Computed values

Within HSE06@PBE, the (010) surface of HfZrO4 in Pc (10.1 Å film) is found to have an ionization energy of 8.23 eV.
Within GGA-PBEsol, the (11-20) surface of Ta2W2CN3 in P3m1 (4.4 Å film) is found to have a work function of 4.32 eV.
Within optB88-vdW, tetragonal CsSnICl$_{2}$ in P4/mmm, tetragonal is found to have a hole mass (harmonic mean over directions) of 0.092 m_e, a shear modulus (Hill average) of 8.99 GPa, a Young's modulus (Hill average) of 23.64 GPa, a highest zone-centre vibration of the computed cell of 72.58 cm⁻¹, a Poisson's ratio (Hill average) of 0.315 and a longitudinal speed of sound in a polycrystal of 2.994 km/s.
rhombohedral CdHgS$_{2}$ in R3m, rhombohedral was studied in SevenNet-0 (machine-learned potential), where its volume equals 26.7 Å³/atom.
a (11$\bar{2}$0)-oriented A-type yttrium sesquioxide surface in P$\bar{3}$m1, trigonal (5.5 Å thick film) was studied in GGA-PBE, where its mean distance to the nearest neighbour equals 2.187 Å, its distance between the film's outermost nuclei equals 3.937 Å and its shortest distance between two atoms equals 2.098 Å.
Within GGA-PBEsol, CoNiCu in Imm2 is found to have a formation energy of 0.09 eV/atom.
Within GGA-PBEsol, CdZrN2 in R-3m is found to have a shear modulus (Hill average) of 64.64 GPa, a Young's modulus (Hill average) of 174.2 GPa, an elastic constant C11 of 391.7 GPa, an elastic constant C12 of 119.8 GPa and an elastic constant C13 of 107.2 GPa.
Within LDA, a (0001)-oriented rhombohedral ScInO$_{3}$ surface in R$\bar{3}$, rhombohedral (4.7 Å thick film) is found to have an ionization energy of 5.67 eV.